* La$_{13}$Zn$_{2}$ (P$\bar{1}$, No. 2), neutral La self-interstitial, 30-site supercell: HSE06 density of states within about 0.4 eV of the Fermi level 1.016 states/eV per atom
* LaHfAu$_{2}$Ga$_{2}$ (Amm2, No. 38), neutral Ga-site vacancy, 24-site supercell: AM05 (remark: doubtful: the average over energy may be far from the value at the Fermi level itself, and can even change the other way) density of states within about 0.4 eV of the Fermi level 0.680 states/eV per atom
* Pt2Pd8Bi (P-1), neutral Pd vacancy (site 3 of 4), 33-atom cell: r²SCAN+SOC density of states within about 0.4 eV of the Fermi level 1.092 states/eV per atom
* CaIrPtSi$_{2}$ (Cmme, No. 67), substitutional Ag on the Ir site, 1/6 substitution: HSE06 density of states within about 0.4 eV of the Fermi level 0.286 states/eV per atom
* Ta3NbMo4 (P4/mmm), Zr substituting for Ta (site 3 of 3), 1 in 12: r2SCAN density of states within about 0.4 eV of the Fermi level 0.760 states/eV per atom
* Cu$_{4}$Al$_{3}$ (R$\bar{3}$, No. 148): PBEsol density of states within about 0.4 eV of the Fermi level 0.197 states/eV per atom
* MgLa$_{2}$Sn$_{9}$ (P4/mmm, No. 123): rev-vdW-DF2 density of states within about 0.4 eV of the Fermi level 0.523 states/eV per atom
* ZrSi$_{2}$ (zirconium disilicide) (C2/c, No. 15): OFR2 density of states within about 0.4 eV of the Fermi level 0.273 states/eV per atom
* CaF2-type nickel disilicide: AM05 density of states within about 0.4 eV of the Fermi level 0.324 states/eV per atom
* Zr5TiGa2C2 (Amm2): HISS density of states within about 0.4 eV of the Fermi level 0.462 states/eV per atom, energy of mixing from Ti3GaC and Zr3GaC in the Cmcm structure 29.10 meV/atom
* CsMnVCl6 (P312), neutral Cs interstitial, 27-atom cell: r2SCAN density of states within about 0.4 eV of the Fermi level 0.184 states/eV per atom, spin polarisation near the Fermi level 100 %, net spin moment of the cell 22 μB, largest spin moment on one atom 4.590 μB
* MnAu$_{5}$Al (P4/mmm, No. 123): BEEF-vdW density of states within about 0.4 eV of the Fermi level 0.379 states/eV per atom, largest spin moment on one atom 4.170 μB